First-principles data

LaPd2Sb2 (P4/nmm)
functional: DFT-r2SCAN
theoretical electronic band gap: 0.0 eV
experimental value: band gap 0 eV (CaBe2Ge2 type, a metal, no gap)

Nb2Fe3Si (P63/mmc)
functional: DFT-r2SCAN
theoretical electronic band gap: 0.0 eV

KCuCO3 (Ibca)
functional: DFT-HSE06
theoretical electronic band gap: 4.3 eV

Mg7Ni3O10 (Fdd2)
functional: DFT-r2SCAN
theoretical electronic band gap: 1.6 eV

high-temperature tetragonal niobium oxyphosphate
functional: DFT-HSE06
theoretical electronic band gap: 5.0 eV

CoNbO4 (I41md)
functional: DFT-HSE06
theoretical electronic band gap: 3.3 eV

AgMg2GaSe4 (Pmn21)
functional: DFT-r2SCAN
theoretical electronic band gap: 2.1 eV

As2Te3 (C2)
functional: G0W0 with spin-orbit coupling
theoretical electronic band gap: 0.6 eV
experimental value: As2Te3 (amorphous): optical gap 0.83 eV (298 K, from (αħω)^1/2 extrapolation)

Ta2Fe3AlSb (R3m)
functional: TASK
theoretical electronic band gap: 1.0 eV

CaZnS2 (P63mc)
functional: DFT-HSE06
theoretical electronic band gap: 2.9 eV

CuMg8Mn7O24 (P-1)
functional: r2SCAN+U
theoretical electronic band gap: 0.5 eV

Ca2C3 (Pa-3)
functional: r2SCAN+rVV10
theoretical electronic band gap: 2.4 eV

Pb3Ti2O7 (Pmm2)
functional: DFT-HSE06
theoretical electronic band gap: 3.0 eV

Cs4NaSnWO3F9 (R3m)
functional: DFT-HSE06
theoretical electronic band gap: 5.3 eV

CsTl3F4 (P4/nmm)
functional: DD-RSH-CAM with spin-orbit coupling
theoretical electronic band gap: 5.0 eV

HgGa2O4 (Fd-3m)
functional: HSEsol
theoretical electronic band gap: 2.2 eV

GeSi4H2I (C2/m), start: r²SCAN
functional: GW (G0W0 from r2SCAN)
theoretical electronic band gap: 2.2 eV

Ba3Ca2As2Te2 (R-3m)
functional: DFT-HSE06
theoretical electronic band gap: 2.1 eV

CaPb2MgTe2O12 (P-3)
functional: r2SCAN+rVV10
theoretical electronic band gap: 2.0 eV

LiHTeO4 (Pc)
functional: DFT-HSE06
theoretical electronic band gap: 4.4 eV

MgNi2Ge (Fm-3m)
functional: DFT-r2SCAN
theoretical electronic band gap: 0.0 eV

Ca5Ag12CdTe12 (C2/m)
functional: HSEsol
theoretical electronic band gap: 1.2 eV

Mn5CuSb3 (P4/nmm)
functional: DFT-r2SCAN
theoretical electronic band gap: 0.0 eV

perovskite SmTiO3
functional: DFT-HSE06
remark: 4f levels left out
theoretical electronic band gap: 2.0 eV